Task: estimate the r2SCAN result for tetragonal Ba2Hf2Ge3O12 (I41/acd, #142).
Answer: Λ at κ_cum/κL = 0.5 (r2SCAN phonon BTE, 300 K) 81.2 nm and Γ_4ph/Γ_total of heat-carrying phonons at 300 K (r2SCAN, BTE) 9.2 %

Q: What does r²SCAN+rVV10 give for K2MnV2O7 (C2/c)?
A: The Λ at κ_cum/κL = 0.5 (r2SCAN phonon BTE, 300 K) is 3.2 nm and the Γ_4ph/Γ_total of heat-carrying phonons at 300 K (r2SCAN, BTE) is 29.4 %.

Q: What does r2SCAN give for monoclinic NiPtO3 (P21/c, #14)?
A: The Λ at κ_cum/κL = 0.5 (r2SCAN phonon BTE, 300 K) is 93.1 nm and the Γ_4ph/Γ_total of heat-carrying phonons at 300 K (r2SCAN, BTE) is 2.8 %.

Task: estimate the r2SCAN result for orthorhombic CuHgInTe3 (C2221, #20).
Answer: Λ at κ_cum/κL = 0.5 (r2SCAN phonon BTE, 300 K) 40.3 nm and 4-phonon to total scattering rate ratio τ_4ph⁻¹/τ_tot⁻¹ for heat-carrying modes at 300 K (r2SCAN) 27 %